Relaxed structures from a DFT study of these cases:
- tetrakis(dimethylamido)hafnium adsorbed on a full inhibitor layer of butanethiol (bound by BuSH + NH2* → C4H9S* + NH3; 3.4 per nm²) on Si(100)-(2×1), with one NH2 and one H on each dimer, and every NH2 on the same side of the row
- the reaction [C4H9S]* + Hf(NMe2)4 → NMe2* + [C4H9S]Hf(NMe2)3 (Hf(NMe2)4 = tetrakis(dimethylamido)hafnium) at a full inhibitor layer of butanethiol (bound by BuSH + NH2* → C4H9S* + NH3; 3.4 per nm²) on Si(100)-(2×1), with one NH2 and one H on each dimer, and every NH2 on the same side of the row
- tetrakis(dimethylamido)hafnium adsorbed on a full inhibitor layer of butanethiol (bound by BuSH + NH2* → C4H9S* + NH3; 3.4 per nm²), less one molecule per cell, on Si(100)-(2×1), with one NH2 and one H on each dimer, and every NH2 on the same side of the row
- the reaction N-H* + Hf(NMe2)4 → N-Hf(NMe2)3* + HNMe2 (Hf(NMe2)4 = tetrakis(dimethylamido)hafnium) at a full inhibitor layer of butanethiol (bound by BuSH + NH2* → C4H9S* + NH3; 3.4 per nm²), less one molecule per cell, on Si(100)-(2×1), with one NH2 and one H on each dimer, and every NH2 on the same side of the row
- the reaction [C4H9S]* + Hf(NMe2)4 → NMe2* + [C4H9S]Hf(NMe2)3 (Hf(NMe2)4 = tetrakis(dimethylamido)hafnium) at a full inhibitor layer of butanethiol (bound by BuSH + NH2* → C4H9S* + NH3; 3.4 per nm²), less one molecule per cell, on Si(100)-(2×1), with one NH2 and one H on each dimer, and every NH2 on the same side of the row

They can include metastable forms and reference structures, such as a clean host or a free molecule. Learned potentials proposed many of the starting structures, and made any amorphous part.

A slab (C20H73HfN5S3Si56), relaxed in r2SCAN+rVV10 with the first 32 atoms held:
158
Lattice="10.8715 0 0 0 10.8715 0 0 0 32.5" pbc="T T F"
H 0.806 0.806 6.005
H 6.239 0.804 6
H 1.912 1.912 6.005
H 7.35 1.914 6
H 3.524 3.524 6.005
H 8.957 3.522 6
H 4.63 4.63 6.005
H 10.068 4.632 6
H 0.804 6.239 6
H 6.242 6.242 6.005
H 7.348 7.348 6.005
H 1.914 7.35 6
H 3.522 8.957 6
H 8.959 8.959 6.005
H 4.632 10.068 6
H 10.066 10.066 6.005
Si 0 0 6.928
Si 5.436 0 6.928
Si 2.718 2.718 6.928
Si 8.154 2.718 6.928
Si 0 5.436 6.928
Si 5.436 5.436 6.928
Si 2.718 8.154 6.928
Si 8.154 8.154 6.928
Si 4.077 1.359 8.287
Si 9.513 1.359 8.287
Si 1.359 4.077 8.287
Si 6.795 4.077 8.287
Si 4.077 6.795 8.287
Si 9.513 6.795 8.287
Si 1.359 9.513 8.287
Si 6.795 9.513 8.287
Si 8.139 0.015 9.631
Si 10.84 2.745 9.632
Si 2.692 5.465 9.628
Si 5.418 8.169 9.641
Si 2.744 10.843 9.646
Si 5.46 2.696 9.656
Si 8.169 5.418 9.655
Si 0.023 8.135 9.658
Si 1.345 1.359 10.896
Si 4.057 4.093 10.911
Si 6.787 6.803 10.947
Si 9.513 9.532 10.935
Si 6.818 1.337 11.071
Si 9.514 4.075 11.081
Si 1.373 6.785 11.083
Si 4.085 9.491 11.08
Si 2.678 2.733 12.201
Si 0.006 0.026 12.254
Si 5.404 5.44 12.254
Si 8.159 8.173 12.259
Si 8.191 2.674 12.473
Si 0.023 5.417 12.476
Si 2.733 8.135 12.496
Si 5.466 10.837 12.46
Si 3.992 1.41 13.594
Si 6.715 4.09 13.653
Si 9.477 6.864 13.697
Si 1.299 9.585 13.702
Si 9.666 1.332 13.799
Si 1.41 3.971 13.761
Si 4.156 6.735 13.813
Si 6.89 9.453 13.794
Si 4.888 3.177 14.822
Si 7.69 5.853 14.814
Si 2.26 0.508 14.862
Si 3.218 4.881 14.946
Si 10.395 8.651 14.936
Si 6.045 7.58 14.977
Si 8.728 10.382 14.969
Si 0.531 2.278 15.187
H 7.706 2.097 16.031
H 2.907 0.002 16.113
H 5.114 2.748 16.222
H 8.036 5.444 16.192
H 10.78 8.315 16.339
H 6.406 1.211 16.833
N 0.163 2.71 16.804
C 7.442 1.542 16.939
H 10.203 5.14 16.895
S 8.496 0.044 17.046
H 10.183 2.19 17.038
H 3.161 7.327 16.982
S 2.929 4.942 17.105
S 6.213 7.488 17.113
H 2.259 1.509 17.283
H 6.752 4.181 17.285
H 1.499 6.863 17.427
H 5.943 9.865 17.387
C 2.555 6.668 17.611
H 1.713 10.119 17.621
H 0.284 0.303 17.731
H 10.328 6.712 17.727
C 10.009 5.663 17.833
H 8.921 5.706 17.986
C 5.642 8.991 17.968
H 5.612 3.189 18.146
H 4.556 8.966 18.052
C 1.236 0.05 18.193
C 7.612 2.417 18.172
H 8.636 2.799 18.216
C 6.63 3.583 18.193
H 3.842 0.046 18.34
N 2.097 1.245 18.255
H 4.079 1.76 18.725
C 3.4 0.917 18.832
Hf 0.873 3.247 18.884
N 10.684 5.01 18.929
H 7.478 1.805 19.07
C 2.899 6.807 19.086
H 4.092 3.89 19.216
H 3.981 6.686 19.211
H 2.971 8.963 19.223
H 7.409 8.977 19.162
H 1.053 10.557 19.199
C 6.327 8.983 19.33
C 6.76 4.488 19.407
H 6.026 5.293 19.357
H 7.745 4.95 19.451
H 1.386 8.281 19.478
H 2.422 5.987 19.632
H 6.076 0.224 19.652
C 2.448 8.127 19.694
H 3.289 0.703 19.896
H 6.088 8.047 19.851
H 0.017 6.815 20.015
C 10.512 5.789 20.139
C 3.763 3.813 20.249
C 5.963 10.165 20.22
N 10.589 2.248 20.256
H 8.94 3.535 20.345
N 2.338 3.623 20.341
H 6.602 3.938 20.338
H 9.45 5.882 20.415
H 4.908 10.101 20.505
H 4.323 2.994 20.735
H 1.31 0.968 20.798
H 4.079 4.74 20.753
H 10.569 0.227 20.924
C 9.375 2.707 20.893
C 0.266 1.161 21.049
H 8.623 1.907 20.966
H 0.163 5.34 20.984
C 2.679 8.167 21.198
H 7.887 10.305 21.204
H 3.734 8.01 21.437
C 6.83 10.216 21.47
H 2.378 9.127 21.627
C 1.99 3.724 21.749
H 2.107 7.382 21.699
H 9.572 3.044 21.925
H 0.925 3.579 21.921
H 6.572 0.194 22.105
H 0.238 1.408 22.12
H 6.714 9.306 22.063
H 2.269 4.71 22.155
H 2.533 2.977 22.351

A slab (C18H66HfN4S3Si56), relaxed in r2SCAN+rVV10 with the first 32 atoms held:
148
Lattice="10.8715 0 0 0 10.8715 0 0 0 32.5" pbc="T T F"
H 0.806 0.806 6.005
H 6.239 0.804 6
H 1.912 1.912 6.005
H 7.35 1.914 6
H 3.524 3.524 6.005
H 8.957 3.522 6
H 4.63 4.63 6.005
H 10.068 4.632 6
H 0.804 6.239 6
H 6.242 6.242 6.005
H 7.348 7.348 6.005
H 1.914 7.35 6
H 3.522 8.957 6
H 8.959 8.959 6.005
H 4.632 10.068 6
H 10.066 10.066 6.005
Si 0 0 6.928
Si 5.436 0 6.928
Si 2.718 2.718 6.928
Si 8.154 2.718 6.928
Si 0 5.436 6.928
Si 5.436 5.436 6.928
Si 2.718 8.154 6.928
Si 8.154 8.154 6.928
Si 4.077 1.359 8.287
Si 9.513 1.359 8.287
Si 1.359 4.077 8.287
Si 6.795 4.077 8.287
Si 4.077 6.795 8.287
Si 9.513 6.795 8.287
Si 1.359 9.513 8.287
Si 6.795 9.513 8.287
Si 8.136 0.02 9.64
Si 10.846 2.74 9.638
Si 8.168 5.418 9.647
Si 2.696 5.457 9.638
Si 5.413 8.176 9.642
Si 2.745 10.844 9.639
Si 5.46 2.695 9.651
Si 0.021 8.136 9.651
Si 1.355 1.351 10.902
Si 4.066 4.076 10.923
Si 6.788 6.803 10.933
Si 9.518 9.53 10.935
Si 6.806 1.348 11.08
Si 9.504 4.072 11.072
Si 1.367 6.791 11.076
Si 4.084 9.51 11.08
Si 2.705 2.698 12.223
Si 5.42 5.438 12.248
Si 8.154 8.169 12.246
Si 0.014 0.019 12.257
Si 8.174 2.692 12.481
Si 0.005 5.421 12.456
Si 2.724 8.153 12.478
Si 5.452 10.86 12.481
Si 3.999 1.409 13.7
Si 1.408 3.976 13.706
Si 6.716 4.116 13.694
Si 9.459 6.856 13.691
Si 1.308 9.587 13.724
Si 9.65 1.333 13.773
Si 4.156 6.755 13.759
Si 6.886 9.46 13.768
Si 2.225 0.505 14.941
Si 4.888 3.229 14.883
Si 3.185 4.929 14.883
Si 7.672 5.899 14.863
Si 10.383 8.643 14.908
Si 8.731 10.372 14.941
Si 6.012 7.614 14.958
Si 0.556 2.257 15.097
H 2.632 0.119 16.332
H 8.188 2.216 16.273
H 5.175 2.883 16.3
H 8.021 5.559 16.264
H 10.706 8.316 16.328
H 6.669 1.399 16.677
N 0.245 2.629 16.745
H 3.05 7.505 16.743
H 5.722 10.142 16.903
C 7.697 1.566 17.007
S 2.648 5.157 16.97
S 8.573 10.828 17.034
H 10.485 1.89 17.081
S 5.96 7.754 17.092
H 10.059 5.552 17.22
H 1.354 7.178 17.16
C 2.387 6.919 17.384
H 4.183 9.386 17.363
C 5.261 9.381 17.539
H 7.827 4.211 17.694
H 6.204 3.647 17.985
H 4.09 3.118 18.175
C 9.973 5.955 18.234
H 10.342 6.991 18.215
C 7.751 2.195 18.388
C 7.219 3.621 18.386
H 8.906 6.008 18.49
Hf 0.844 3.466 18.609
H 1.147 0.695 18.704
H 8.789 2.199 18.733
H 5.235 0.865 18.906
C 2.708 7.105 18.859
H 2.599 9.264 18.864
H 3.793 7.037 18.994
C 5.596 9.624 19.002
H 7.188 1.58 19.097
H 6.686 9.669 19.1
C 3.995 3.416 19.219
N 10.726 5.149 19.174
H 4.44 4.419 19.316
H 1.098 8.474 19.276
H 2.27 6.277 19.425
C 2.183 8.421 19.423
H 10.624 10.844 19.504
C 4.982 0.027 19.562
C 0.532 0.742 19.611
H 5.269 8.764 19.598
H 3.888 10.835 19.551
N 2.622 3.373 19.653
H 6.821 5.266 19.744
N 10.834 2.063 19.796
H 4.613 2.732 19.816
C 7.253 4.262 19.764
H 8.281 4.342 20.116
H 1.177 0.46 20.459
H 6.693 3.67 20.492
C 10.696 5.741 20.495
H 0.193 6.776 20.478
H 9.151 1.464 20.93
H 9.674 5.777 20.898
C 2.513 8.557 20.904
C 5.468 0.299 20.98
H 6.556 0.401 21.007
C 10.033 2.121 20.992
C 2.565 3.439 21.101
H 3.59 8.496 21.071
H 9.676 3.136 21.171
H 0.442 5.178 21.198
H 2.164 9.506 21.315
H 5.036 1.212 21.392
H 1.54 3.338 21.463
H 2.967 4.391 21.486
H 2.05 7.751 21.479
H 3.154 2.632 21.564
H 5.2 10.347 21.646
H 10.606 1.8 21.877

A slab (C12H49NS3Si56), relaxed in r2SCAN+rVV10 with the first 32 atoms held:
121
Lattice="10.8715 0 0 0 10.8715 0 0 0 27.5" pbc="T T F"
H 0.806 0.806 6.005
H 6.239 0.804 6
H 1.912 1.912 6.005
H 7.35 1.914 6
H 3.524 3.524 6.005
H 8.957 3.522 6
H 4.63 4.63 6.005
H 10.068 4.632 6
H 0.804 6.239 6
H 6.242 6.242 6.005
H 7.348 7.348 6.005
H 1.914 7.35 6
H 3.522 8.957 6
H 8.959 8.959 6.005
H 4.632 10.068 6
H 10.066 10.066 6.005
Si 0 0 6.928
Si 5.436 0 6.928
Si 2.718 2.718 6.928
Si 8.154 2.718 6.928
Si 0 5.436 6.928
Si 5.436 5.436 6.928
Si 2.718 8.154 6.928
Si 8.154 8.154 6.928
Si 4.077 1.359 8.287
Si 9.513 1.359 8.287
Si 1.359 4.077 8.287
Si 6.795 4.077 8.287
Si 4.077 6.795 8.287
Si 9.513 6.795 8.287
Si 1.359 9.513 8.287
Si 6.795 9.513 8.287
Si 8.129 0.023 9.641
Si 5.455 2.699 9.646
Si 10.845 2.741 9.64
Si 8.167 5.421 9.647
Si 2.698 5.458 9.642
Si 0.026 8.131 9.641
Si 5.414 8.175 9.648
Si 2.747 10.842 9.641
Si 1.359 1.351 10.902
Si 4.079 4.085 10.929
Si 6.79 6.802 10.941
Si 9.512 9.512 10.912
Si 6.787 1.353 11.077
Si 9.5 4.075 11.074
Si 1.371 6.801 11.076
Si 4.085 9.511 11.09
Si 2.718 2.702 12.219
Si 8.162 8.166 12.25
Si 0.009 10.861 12.221
Si 5.429 5.443 12.27
Si 0.001 5.438 12.449
Si 8.142 2.706 12.471
Si 2.733 8.151 12.492
Si 5.446 10.866 12.496
Si 9.594 1.283 13.693
Si 3.989 1.421 13.724
Si 1.412 3.993 13.675
Si 6.716 4.127 13.738
Si 9.459 6.861 13.709
Si 1.295 9.585 13.717
Si 4.153 6.739 13.783
Si 6.89 9.453 13.764
Si 2.169 0.534 14.918
Si 0.462 2.251 14.942
Si 4.885 3.233 14.931
Si 3.17 4.923 14.925
Si 7.694 5.901 14.924
Si 10.396 8.633 14.936
Si 6.019 7.617 14.966
Si 8.728 10.363 14.963
H 2.507 0.178 16.326
H 7.97 2.193 16.301
H 5.187 2.882 16.346
H 8.077 5.563 16.327
H 10.763 8.272 16.337
H 5.325 10.266 16.415
N 10.78 2.751 16.5
S 2.222 5.287 16.817
H 6.588 1.273 16.924
H 3.919 9.323 16.929
H 0.519 3.372 17.019
C 7.633 1.528 17.103
H 10.419 2.008 17.087
S 5.952 8.031 17.066
S 8.619 10.856 17.057
C 4.958 9.562 17.171
H 7.016 4.083 17.749
H 4.358 6.036 17.656
H 4.353 1.229 18
C 3.563 5.41 18.065
H 3.953 4.405 18.237
C 7.798 2.207 18.456
H 3.119 0.16 18.627
H 8.838 2.527 18.577
H 5.836 3.075 18.561
C 6.877 3.414 18.605
H 1.555 7.385 18.574
H 3.181 8.021 18.604
C 5.079 10.152 18.568
H 6.122 10.437 18.743
C 4.157 0.477 18.774
C 2.464 7.428 19.18
H 7.597 1.488 19.258
H 4.843 9.382 19.311
C 3.027 6.021 19.352
H 2.264 5.367 19.791
C 7.115 4.179 19.897
H 8.14 4.555 19.945
H 6.445 5.037 19.976
H 3.86 6.048 20.066
C 4.314 1.097 20.156
H 5.343 1.423 20.327
H 3.664 1.965 20.281
H 1.727 9.099 20.355
C 2.168 8.112 20.506
H 6.952 3.543 20.771
H 4.063 0.375 20.938
H 1.466 7.525 21.103
H 3.079 8.24 21.098

A slab (C12H49NS3Si56), relaxed in r2SCAN+rVV10 with the first 32 atoms held:
121
Lattice="10.8715 0 0 0 10.8715 0 0 0 27.5" pbc="T T F"
H 0.806 0.806 6.005
H 6.239 0.804 6
H 1.912 1.912 6.005
H 7.35 1.914 6
H 3.524 3.524 6.005
H 8.957 3.522 6
H 4.63 4.63 6.005
H 10.068 4.632 6
H 0.804 6.239 6
H 6.242 6.242 6.005
H 7.348 7.348 6.005
H 1.914 7.35 6
H 3.522 8.957 6
H 8.959 8.959 6.005
H 4.632 10.068 6
H 10.066 10.066 6.005
Si 0 0 6.928
Si 5.436 0 6.928
Si 2.718 2.718 6.928
Si 8.154 2.718 6.928
Si 0 5.436 6.928
Si 5.436 5.436 6.928
Si 2.718 8.154 6.928
Si 8.154 8.154 6.928
Si 4.077 1.359 8.287
Si 9.513 1.359 8.287
Si 1.359 4.077 8.287
Si 6.795 4.077 8.287
Si 4.077 6.795 8.287
Si 9.513 6.795 8.287
Si 1.359 9.513 8.287
Si 6.795 9.513 8.287
Si 8.131 0.022 9.641
Si 5.457 2.697 9.646
Si 10.848 2.74 9.638
Si 8.168 5.42 9.647
Si 2.699 5.458 9.643
Si 0.024 8.133 9.645
Si 5.412 8.175 9.643
Si 2.746 10.842 9.643
Si 1.361 1.355 10.906
Si 4.08 4.084 10.927
Si 6.785 6.803 10.935
Si 9.511 9.516 10.92
Si 6.789 1.349 11.078
Si 9.507 4.075 11.07
Si 1.37 6.8 11.078
Si 4.082 9.504 11.089
Si 2.721 2.707 12.222
Si 8.149 8.169 12.247
Si 0.01 10.869 12.231
Si 5.43 5.443 12.267
Si 8.152 2.706 12.463
Si 0.006 5.433 12.452
Si 2.732 8.145 12.499
Si 5.444 10.856 12.491
Si 9.598 1.297 13.706
Si 3.992 1.408 13.713
Si 1.429 4.004 13.692
Si 6.727 4.126 13.72
Si 9.447 6.855 13.692
Si 1.295 9.585 13.725
Si 4.16 6.732 13.792
Si 6.879 9.448 13.774
Si 2.171 0.538 14.922
Si 4.907 3.211 14.901
Si 3.21 4.904 14.948
Si 7.695 5.895 14.923
Si 10.367 8.638 14.908
Si 0.475 2.265 14.953
Si 6.016 7.608 14.987
Si 8.717 10.375 14.958
H 2.515 0.189 16.332
H 8.043 2.226 16.324
H 5.215 2.874 16.317
H 8.098 5.549 16.319
H 2.074 7.35 16.347
H 10.683 8.259 16.313
N 10.862 2.825 16.513
H 5.447 10.276 16.466
H 6.629 1.313 16.881
H 3.954 9.414 16.864
H 0.602 3.493 16.97
S 2.762 5.129 17.045
C 7.67 1.551 17.102
S 5.894 7.989 17.089
S 8.636 10.864 17.054
H 10.52 2.13 17.164
C 4.989 9.577 17.175
C 2.393 6.91 17.296
H 3.336 7.373 17.593
H 7.083 4.109 17.77
H 1.09 9.188 17.878
H 4.581 1.272 18.003
H 0.365 6.724 17.978
C 1.323 7.097 18.357
H 3.198 0.346 18.533
C 7.796 2.202 18.472
H 5.852 3.13 18.531
H 8.839 2.491 18.643
C 6.9 3.431 18.61
C 5.053 10.125 18.592
C 4.253 0.543 18.753
C 1.185 8.56 18.772
H 6.101 10.296 18.858
H 1.566 6.492 19.237
H 9.928 8.527 19.165
H 7.545 1.473 19.251
H 2.107 8.878 19.272
H 4.673 9.37 19.291
C 10.856 8.786 19.681
C 7.121 4.171 19.922
H 8.148 4.536 19.999
H 6.453 5.03 20.002
H 10.779 9.829 19.993
C 4.386 1.137 20.148
H 3.831 2.072 20.238
H 5.431 1.347 20.387
H 0.052 8.167 20.579
H 6.934 3.519 20.779
H 4.008 0.446 20.905

A slab (C20H73HfN5S3Si56), relaxed in r2SCAN+rVV10 with the first 32 atoms held:
158
Lattice="10.8715 0 0 0 10.8715 0 0 0 32.5" pbc="T T F"
H 0.806 0.806 6.005
H 6.239 0.804 6
H 1.912 1.912 6.005
H 7.35 1.914 6
H 3.524 3.524 6.005
H 8.957 3.522 6
H 4.63 4.63 6.005
H 10.068 4.632 6
H 0.804 6.239 6
H 6.242 6.242 6.005
H 7.348 7.348 6.005
H 1.914 7.35 6
H 3.522 8.957 6
H 8.959 8.959 6.005
H 4.632 10.068 6
H 10.066 10.066 6.005
Si 0 0 6.928
Si 5.436 0 6.928
Si 2.718 2.718 6.928
Si 8.154 2.718 6.928
Si 0 5.436 6.928
Si 5.436 5.436 6.928
Si 2.718 8.154 6.928
Si 8.154 8.154 6.928
Si 4.077 1.359 8.287
Si 9.513 1.359 8.287
Si 1.359 4.077 8.287
Si 6.795 4.077 8.287
Si 4.077 6.795 8.287
Si 9.513 6.795 8.287
Si 1.359 9.513 8.287
Si 6.795 9.513 8.287
Si 8.131 0.02 9.639
Si 5.454 2.695 9.646
Si 10.848 2.741 9.64
Si 8.173 5.419 9.646
Si 2.697 5.458 9.641
Si 0.024 8.129 9.645
Si 5.413 8.178 9.643
Si 2.744 10.85 9.645
Si 1.362 1.364 10.916
Si 4.072 4.079 10.924
Si 6.794 6.806 10.929
Si 9.513 9.514 10.917
Si 6.789 1.347 11.076
Si 9.51 4.076 11.074
Si 1.367 6.793 11.08
Si 4.082 9.513 11.084
Si 2.708 2.724 12.245
Si 5.433 5.441 12.24
Si 0.009 10.867 12.227
Si 8.154 8.17 12.252
Si 8.155 2.697 12.459
Si 0.012 5.423 12.468
Si 2.733 8.148 12.481
Si 5.443 10.86 12.495
Si 9.604 1.294 13.707
Si 3.991 1.419 13.719
Si 1.435 4.017 13.749
Si 6.718 4.119 13.697
Si 4.156 6.724 13.747
Si 9.457 6.859 13.7
Si 1.293 9.577 13.716
Si 6.879 9.448 13.779
Si 2.187 0.51 14.927
Si 4.9 3.231 14.901
Si 7.68 5.891 14.889
Si 10.382 8.637 14.931
Si 0.505 2.228 14.969
Si 3.225 4.956 14.999
Si 6.001 7.597 14.961
Si 8.722 10.37 14.958
H 2.468 7.423 16.112
H 2.52 0.156 16.336
H 8.059 2.239 16.286
H 5.254 2.861 16.295
H 8.051 5.527 16.289
H 10.735 8.282 16.337
H 5.403 10.202 16.447
N 0.201 2.631 16.631
N 2.928 5.432 16.625
H 6.623 1.336 16.784
H 10.624 3.516 16.828
H 3.926 9.335 16.906
C 2.504 6.768 16.988
S 8.614 0.009 17.054
C 7.654 1.568 17.053
S 5.883 7.929 17.076
H 10.643 1.894 17.183
C 4.968 9.511 17.179
H 10.578 5.493 17.428
H 1.508 6.765 17.445
H 3.217 3.532 17.489
H 7.027 4.139 17.732
H 3.199 7.213 17.712
C 3.132 4.581 17.779
H 4.67 1.23 17.933
H 9.591 6.762 18.13
H 4.04 4.872 18.329
H 9.078 5.083 18.304
C 9.96 5.738 18.308
C 7.718 2.22 18.429
H 5.767 3.119 18.373
H 3.257 0.366 18.48
C 6.8 3.435 18.54
H 2.283 4.668 18.464
H 8.753 2.511 18.646
C 5.069 10.089 18.58
C 4.315 0.537 18.704
H 6.125 10.237 18.831
S 0.765 9.237 19.111
H 7.447 1.481 19.191
H 0.599 3.712 19.194
H 4.666 9.368 19.303
N 10.706 5.657 19.547
H 8.207 9.298 19.71
C 6.891 4.15 19.881
H 6.236 5.025 19.896
H 1.805 0.316 19.988
C 0.098 4.303 19.974
H 9.579 0.192 20.065
C 4.47 1.17 20.079
H 3.934 2.12 20.148
H 7.906 4.499 20.087
H 6.958 8.113 20.102
H 10.041 3.773 20.232
H 5.521 1.362 20.306
H 10.582 1.604 20.295
Hf 10.707 7.438 20.51
C 7.792 8.695 20.521
C 1.369 10.319 20.484
H 6.592 3.495 20.704
H 2.489 6.796 20.715
C 10.099 0.777 20.829
H 4.085 0.51 20.861
H 0.738 4.303 20.861
H 2.175 9.796 21.001
N 8.805 7.829 21.08
H 7.37 9.378 21.275
H 8.326 1.912 21.371
C 0.308 10.789 21.466
H 7.42 6.339 21.679
C 9.109 1.32 21.847
C 2.365 6.878 21.804
H 10.718 9.932 21.976
C 8.266 6.919 22.073
N 0.993 7.217 22.142
H 2.668 5.915 22.239
H 3.074 7.642 22.156
H 0.816 0.495 22.251
H 8.625 0.505 22.392
H 9.026 6.198 22.404
H 9.606 1.962 22.581
H 7.914 7.454 22.969
C 0.783 7.366 23.562
H 10.616 7.63 23.769
H 1.421 8.159 23.98
H 1.016 6.44 24.107

A slab (C10H46N2S2Si56), relaxed in r2SCAN+rVV10 with the first 32 atoms held:
116
Lattice="10.8715 0 0 0 10.8715 0 0 0 32.5" pbc="T T F"
H 0.806 0.806 6.005
H 6.239 0.804 6
H 1.912 1.912 6.005
H 7.35 1.914 6
H 3.524 3.524 6.005
H 8.957 3.522 6
H 4.63 4.63 6.005
H 10.068 4.632 6
H 0.804 6.239 6
H 6.242 6.242 6.005
H 7.348 7.348 6.005
H 1.914 7.35 6
H 3.522 8.957 6
H 8.959 8.959 6.005
H 4.632 10.068 6
H 10.066 10.066 6.005
Si 0 0 6.928
Si 5.436 0 6.928
Si 2.718 2.718 6.928
Si 8.154 2.718 6.928
Si 0 5.436 6.928
Si 5.436 5.436 6.928
Si 2.718 8.154 6.928
Si 8.154 8.154 6.928
Si 4.077 1.359 8.287
Si 9.513 1.359 8.287
Si 1.359 4.077 8.287
Si 6.795 4.077 8.287
Si 4.077 6.795 8.287
Si 9.513 6.795 8.287
Si 1.359 9.513 8.287
Si 6.795 9.513 8.287
Si 8.129 0.021 9.641
Si 5.455 2.695 9.645
Si 10.849 2.74 9.64
Si 8.172 5.419 9.646
Si 2.698 5.458 9.643
Si 0.023 8.13 9.645
Si 5.414 8.177 9.644
Si 2.746 10.847 9.645
Si 1.366 1.363 10.913
Si 4.078 4.08 10.924
Si 6.793 6.804 10.93
Si 9.51 9.513 10.918
Si 6.786 1.348 11.078
Si 9.511 4.077 11.073
Si 1.367 6.797 11.08
Si 4.083 9.51 11.087
Si 2.716 2.721 12.241
Si 5.434 5.441 12.247
Si 0.008 10.87 12.222
Si 8.151 8.168 12.254
Si 8.153 2.703 12.457
Si 0.013 5.426 12.464
Si 2.735 8.146 12.487
Si 5.442 10.858 12.5
Si 9.601 1.299 13.699
Si 3.994 1.42 13.726
Si 1.445 4.022 13.731
Si 6.726 4.127 13.706
Si 9.455 6.857 13.702
Si 1.295 9.585 13.712
Si 4.157 6.72 13.76
Si 6.877 9.445 13.784
Si 2.171 0.529 14.925
Si 4.92 3.221 14.914
Si 7.685 5.897 14.913
Si 10.382 8.643 14.918
Si 8.724 10.372 14.948
Si 0.491 2.254 14.951
Si 3.238 4.936 15.004
Si 5.995 7.6 14.98
H 2.389 7.346 16.116
H 2.499 0.171 16.335
H 8.037 2.196 16.343
H 5.294 2.858 16.308
H 8.081 5.533 16.309
H 10.724 8.303 16.331
H 5.356 10.213 16.446
N 0.159 2.726 16.586
N 2.947 5.39 16.638
H 10.64 3.644 16.749
H 6.632 1.284 16.908
H 3.87 9.357 16.885
C 2.364 6.671 16.975
C 7.676 1.515 17.121
S 5.809 7.933 17.087
S 8.64 10.833 17.051
H 10.575 2.037 17.173
C 4.91 9.524 17.172
H 1.316 6.572 17.292
H 3.375 3.508 17.47
H 7.166 4.097 17.848
C 2.988 4.483 17.767
H 2.927 7.145 17.79
H 4.558 1.238 17.963
H 1.99 4.32 18.192
H 3.163 0.341 18.511
C 7.816 2.148 18.498
H 5.898 3.123 18.555
H 3.638 4.889 18.554
C 5.005 10.096 18.578
C 4.221 0.526 18.725
H 8.867 2.405 18.677
C 6.953 3.396 18.662
H 6.06 10.26 18.823
H 7.551 1.413 19.266
H 4.629 9.359 19.298
C 7.174 4.08 20.003
C 4.363 1.141 20.11
H 8.214 4.394 20.116
H 6.546 4.967 20.101
H 3.826 2.089 20.182
H 5.411 1.331 20.352
H 6.938 3.408 20.831
H 3.964 0.473 20.878

A molecule (C10H27HfN3S), relaxed in r2SCAN+rVV10:
42
C10H27HfN3S
C -2.872 3.226 -2.79
C -2.065 2.123 -2.12
C -1.256 1.303 -3.115
C -0.424 0.204 -2.469
S 0.98 0.89 -1.489
H -3.568 2.817 -3.526
H -3.453 3.796 -2.063
H -2.215 3.925 -3.312
H -2.737 1.45 -1.573
H -1.385 2.551 -1.378
H -1.938 0.835 -3.836
H -0.595 1.962 -3.688
H 0.004 -0.451 -3.229
H -1.066 -0.404 -1.824
Hf 0.843 -0.424 0.588
C 2.415 -3.137 0.963
N 1.384 -2.352 0.323
C 0.73 -3.078 -0.748
H 3.194 -3.444 0.25
H 2.891 -2.563 1.761
H 2.003 -4.053 1.409
H -0.044 -2.462 -1.222
H 0.238 -3.99 -0.379
H 1.437 -3.374 -1.536
C 3.444 0.416 1.498
N 2.059 0.438 1.933
C 1.874 1.114 3.194
H 3.54 -0.096 0.53
H 4.089 -0.115 2.213
H 3.847 1.429 1.363
H 0.821 1.105 3.479
H 2.445 0.628 3.998
H 2.207 2.16 3.145
C -1.605 0.903 1.543
N -1.064 -0.411 1.246
C -2.028 -1.465 1.454
H -0.861 1.684 1.346
H -2.482 1.133 0.923
H -1.907 0.988 2.597
H -2.915 -1.333 0.817
H -1.585 -2.436 1.226
H -2.379 -1.491 2.496
